DFT results

r²SCAN+rVV10 gives P-6m2 LiPd(10-10) on I4/mmm TiAl3(001) a work of separation of 4.04 J m-2, a shortest nearest-neighbor distance across the interface of 2.48 Å and a contact potential difference (CPD) of 0.402 eV.
r²SCAN+rVV10 predicts that a γ-Sr2GeSe4(100)/orthorhombic GdAlO3(001) stack has a work of separation of 0.722 J m-2, a shortest nearest-neighbor distance across the interface of 2.45 Å and an interface dipole barrier of -0.850 eV.
r²SCAN+rVV10 gives a cubic BP(110)/cubic SrTiO3(110) stack a work of separation of 1.47 J m-2, a shortest nearest-neighbor distance across the interface of 1.44 Å and an interface dipole barrier of 1.68 eV.
r²SCAN+rVV10 gives a cubic ScS(100)/orthorhombic BaGeO3(001) stack (remark: this method failed a lab check: work of separation) a work of separation of 0.670 J m-2.
r²SCAN+rVV10 predicts that a tetragonal Mo5Ge3(100)/orthorhombic Sr2Si(100) stack, fit 2 (remark: this method failed a lab check: work of separation) has a work of separation of 1.67 J m-2.
r²SCAN+rVV10 gives a fcc Cu(100)/scheelite-type HfGeO4(001) stack (remark: this method failed a lab check: work of separation) a work of separation of 0.952 J m-2.
r²SCAN+rVV10 gives Fm-3m PbS(111) on P63/mmc InSe(0001) a work of separation of 0.248 J m-2, a shortest nearest-neighbor distance across the interface of 3.59 Å and an interface dipole barrier of -0.397 eV.
r²SCAN+rVV10 gives a rhombohedral Th3N4(0001)/orthorhombic TlF3(101) stack a work of separation of 5.63 J m-2, a shortest nearest-neighbor distance across the interface of 2.11 Å and an interface dipole barrier of -2.36 eV.
r²SCAN+rVV10 predicts that a rhombohedral LaCuO2(01-12)/rhombohedral CuGaO2(01-12) stack, fit 2 has a work of separation of 0.948 J m-2, a shortest nearest-neighbor distance across the interface of 1.95 Å and an interface dipole barrier of -1.15 eV.
r²SCAN+rVV10 predicts that a fcc Pt(100)/monoclinic Ta2Se3(10-1) stack, fit 2 has a work of separation of 1.81 J m-2, a shortest nearest-neighbor distance across the interface of 2.36 Å and a contact potential difference (CPD) of 1.23 eV.
r²SCAN+rVV10 gives an orthorhombic LaYO3(100)/tetragonal BaTiO3(110) stack a work of separation of 2.50 J m-2, a shortest nearest-neighbor distance across the interface of 1.97 Å and an interface dipole barrier of -0.519 eV.
r²SCAN+rVV10 predicts that Mo(110) on Y2Si2O7(110) (thortveitite structure) (remark: this method failed a lab check: a work of adhesion's change between two substrates) has a work of separation of 1.24 J m-2, a work of adhesion (capped at twice the metal surface energy) of 1.24 J m-2 and a wetting angle of 129 deg.
r²SCAN+rVV10 predicts that an orthorhombic CrB(010)/tetragonal Sr3Ti2O7(001) stack (remark: this method failed a lab check: work of separation) has a work of separation of 1.08 J m-2.
r²SCAN+rVV10 gives Fm-3m Pt(111) on P-3m1 La2O2S(01-11) (remark: this method failed a lab check: work of separation) a work of separation of 1.56 J m-2.
r²SCAN+rVV10 gives a cubic RbF(100)/cubic RbAu(110) stack a work of separation of 0.339 J m-2, a shortest nearest-neighbor distance across the interface of 2.86 Å and an interface dipole barrier of -0.625 eV.
r²SCAN+rVV10 gives a tetragonal ZnGeAs2(100)/cubic SrTiO3(100) stack, fit 2 a work of separation of 1.12 J m-2, a shortest nearest-neighbor distance across the interface of 1.80 Å and an interface dipole barrier of 0.0703 eV.
r²SCAN+rVV10 predicts that a film of Zn(0001) on fluorite-type BaF2(110) (remark: this method failed a lab check: a work of adhesion's change between two substrates) has a work of separation of 0.430 J m-2, a work of adhesion (capped at twice the metal surface energy) of 0.426 J m-2 and a wetting angle of 105 deg.
r²SCAN+rVV10 predicts that a tetragonal AlGaAs2(100) [zincblende (110)]/rhombohedral AlF3(10-14) stack has a work of separation of 0.915 J m-2, a shortest nearest-neighbor distance across the interface of 1.80 Å and an interface dipole barrier of -1.47 eV.
r²SCAN+rVV10 predicts that a cubic GaP(110)/rhombohedral RbYS2(10-11) stack has a work of separation of 0.192 J m-2, a shortest nearest-neighbor distance across the interface of 3.31 Å and an interface dipole barrier of 0.879 eV.
r²SCAN+rVV10 predicts that a trigonal BeF2(10-10)/tetragonal CuGaSe2(101) stack has a work of separation of 0.558 J m-2, a shortest nearest-neighbor distance across the interface of 1.94 Å and an interface dipole barrier of 0.482 eV.
r²SCAN+rVV10 gives a hexagonal Yb3Si5(10-10)/cubic Rb2PtCl6(111) stack (remark: this method failed a lab check: work of separation) a work of separation of 1.25 J m-2.
r²SCAN+rVV10 gives a cubic Li2S(110)/tetragonal Ba2ZrO4(001) stack, fit 2 a work of separation of 0.790 J m-2, a shortest nearest-neighbor distance across the interface of 1.80 Å and an interface dipole barrier of 1.69 eV.
r²SCAN+rVV10 predicts that a B20 PdGa(100)/orthorhombic NiSi(011) stack, fit 3 has a work of separation of 2.57 J m-2, a shortest nearest-neighbor distance across the interface of 2.37 Å and a contact potential difference (CPD) of -0.119 eV.
r²SCAN+rVV10 predicts that a rhombohedral KYS2(10-14)/cubic PbS(100) stack has a work of separation of 0.889 J m-2, a shortest nearest-neighbor distance across the interface of 2.79 Å and an interface dipole barrier of -0.622 eV.